Calculated properties

Cs3Pb2Br9 (P-3m1) by r²SCAN+rVV10 -> 6s-projected local density of states at the Fermi level per eV per lead atom 0.15, 6p-projected local density of states at the Fermi level per eV per lead atom 0.018, 4p-projected local density of states at the Fermi level per eV per bromine atom 0.094
NaO4V2 (Pmmn) by r²SCAN+U -> mean atoms-in-molecules (AIM) charge on Na 0.90 e, mean atoms-in-molecules (AIM) charge on V 2.04 e, mean atoms-in-molecules (AIM) charge on O -1.25 e
K3S4Tl2 (C2/c) by r²SCAN+rVV10 -> K 3p orbital occupancy per atom 6.0, occupied K 3p band centre relative to EF -14.61 eV, Tl 6s orbital occupancy per atom 1.3, occupied Tl 6s band centre relative to EF -6.83 eV, Tl 6p orbital occupancy per atom 1.4, S 3p orbital occupancy per atom 4.9
La2SiTe (R-3m) by r²SCAN+rVV10 -> occupied Te 5s band centre relative to EF -11.14 eV, Te 5p orbital occupancy per atom 4.5, occupied Te 5p band centre relative to EF -2.88 eV